DFT results

Compound, Symmetry, Functional, Formation energy [eV per atom]
MoGa6Al7Sb7As7, R3, r2SCAN+rVV10, -0.21